Simulation summary

Q: What does DFT (r2SCAN) give for monoclinic Ta3LaO9 (C2/m)?
A: The 11 component of the elastic stiffness tensor in Voigt notation is 353 GPa, the 12 component of the elastic stiffness tensor in Voigt notation is 177 GPa, the 13 component of the elastic stiffness tensor in Voigt notation is 120 GPa, the 22 component of the elastic stiffness tensor in Voigt notation is 330 GPa, the 23 component of the elastic stiffness tensor in Voigt notation is 145 GPa and the 33 component of the elastic stiffness tensor in Voigt notation is 425 GPa.

Task: estimate the r2SCAN+U result for orthorhombic InMn2O5 (Pbam).
Answer: 11 component of the elastic stiffness tensor in Voigt notation 158 GPa, 12 component of the elastic stiffness tensor in Voigt notation 168 GPa, 13 component of the elastic stiffness tensor in Voigt notation 87.4 GPa, 22 component of the elastic stiffness tensor in Voigt notation 301 GPa, 23 component of the elastic stiffness tensor in Voigt notation 137 GPa and 33 component of the elastic stiffness tensor in Voigt notation 362 GPa

Task: estimate the DFT (r2SCAN) result for tetragonal GaZn2Pt4Ti (P4/mmm).
Answer: 11 component of the elastic stiffness tensor in Voigt notation 308 GPa, 12 component of the elastic stiffness tensor in Voigt notation 130 GPa, 13 component of the elastic stiffness tensor in Voigt notation 138 GPa, 33 component of the elastic stiffness tensor in Voigt notation 378 GPa, 44 component of the elastic stiffness tensor in Voigt notation 74.3 GPa and 66 component of the elastic stiffness tensor in Voigt notation 5.7 GPa

Q: What does r2SCAN+rVV10 give for orthorhombic MgCaSrSbAs (Cmc21)?
A: The 44 component of the elastic stiffness tensor in Voigt notation is 21.1 GPa, the 55 component of the elastic stiffness tensor in Voigt notation is 35.0 GPa and the 66 component of the elastic stiffness tensor in Voigt notation is 39.3 GPa.

Task: estimate the DFT (r2SCAN) result for Y3Sc2Ge3 (P63/mcm).
Answer: 11 component of the elastic stiffness tensor in Voigt notation 182 GPa, 12 component of the elastic stiffness tensor in Voigt notation 53.1 GPa, 13 component of the elastic stiffness tensor in Voigt notation 27.2 GPa, 33 component of the elastic stiffness tensor in Voigt notation 152 GPa and 44 component of the elastic stiffness tensor in Voigt notation 53.2 GPa

Task: estimate the DFT (r2SCAN) result for hexagonal Nb9Ni2S6 (P-62m).
Answer: 11 component of the elastic stiffness tensor in Voigt notation 189 GPa, 12 component of the elastic stiffness tensor in Voigt notation 95.1 GPa, 13 component of the elastic stiffness tensor in Voigt notation 82.8 GPa, 33 component of the elastic stiffness tensor in Voigt notation 244 GPa and 44 component of the elastic stiffness tensor in Voigt notation 63.8 GPa

Q: What does DFT (r2SCAN) give for orthorhombic Al2Cs2As2O7 (Imm2)?
A: The 11 component of the elastic stiffness tensor in Voigt notation is 137 GPa, the 12 component of the elastic stiffness tensor in Voigt notation is 27.6 GPa, the 13 component of the elastic stiffness tensor in Voigt notation is 40.3 GPa, the 22 component of the elastic stiffness tensor in Voigt notation is 59.5 GPa, the 23 component of the elastic stiffness tensor in Voigt notation is 42.1 GPa and the 33 component of the elastic stiffness tensor in Voigt notation is 68.2 GPa.

Task: estimate the r2SCAN+rVV10 result for triclinic C22H14N2 (P-1).
Answer: 44 component of the elastic stiffness tensor in Voigt notation 1.6 GPa, 55 component of the elastic stiffness tensor in Voigt notation 23.8 GPa, 66 component of the elastic stiffness tensor in Voigt notation 3.9 GPa, 14 component of the elastic stiffness tensor in Voigt notation 2.6 GPa, 15 component of the elastic stiffness tensor in Voigt notation 14.2 GPa and 16 component of the elastic stiffness tensor in Voigt notation 1.9 GPa

Task: estimate the DFT (r2SCAN) result for tetragonal Mg2LaSi2 (P4/mmm).
Answer: 11 component of the elastic stiffness tensor in Voigt notation 136 GPa, 12 component of the elastic stiffness tensor in Voigt notation 45.3 GPa, 13 component of the elastic stiffness tensor in Voigt notation 22.9 GPa, 33 component of the elastic stiffness tensor in Voigt notation 172 GPa, 44 component of the elastic stiffness tensor in Voigt notation 46.7 GPa and 66 component of the elastic stiffness tensor in Voigt notation 62.7 GPa

Task: estimate the r2SCAN+rVV10 result for monoclinic C7H11MnN2O4P (P21).
Answer: 46 component of the elastic stiffness tensor in Voigt notation 2.7 GPa

Q: What does DFT (r2SCAN) give for orthorhombic Al3La3Si (Imm2)?
A: The 11 component of the elastic stiffness tensor in Voigt notation is 120 GPa, the 12 component of the elastic stiffness tensor in Voigt notation is 31.1 GPa, the 13 component of the elastic stiffness tensor in Voigt notation is 25.2 GPa, the 22 component of the elastic stiffness tensor in Voigt notation is 80.3 GPa, the 23 component of the elastic stiffness tensor in Voigt notation is 36.8 GPa and the 33 component of the elastic stiffness tensor in Voigt notation is 123 GPa.

Q: What does DFT (r2SCAN) give for trigonal Sn3Co2La9 (P-3m1)?
A: The 11 component of the elastic stiffness tensor in Voigt notation is 78.3 GPa, the 12 component of the elastic stiffness tensor in Voigt notation is 26.8 GPa, the 13 component of the elastic stiffness tensor in Voigt notation is 20.6 GPa, the 33 component of the elastic stiffness tensor in Voigt notation is 86.0 GPa, the 44 component of the elastic stiffness tensor in Voigt notation is 20.3 GPa and the 14 component of the elastic stiffness tensor in Voigt notation is -7.8 GPa.